[r2SCAN meta-GGA] P substituting for Al at the coincidence interface of NiAl(110) with Ta-terminated WC-type TaN(0001), one solute atom per 1.51 nm², matched at 13:20 surface cells, rotated by 16.1°, TaN strained by 1.5% and -0.6% (remark: not checked against measurements; an idealized interface, with no sites tried inside the TaN; the host has moments that may be an artifact; the conductor would break within itself first): free-surface segregation energy (substitutional, bulk NiAl reference, solute on the NiAl fracture face, negative = binding) = -1.14 eV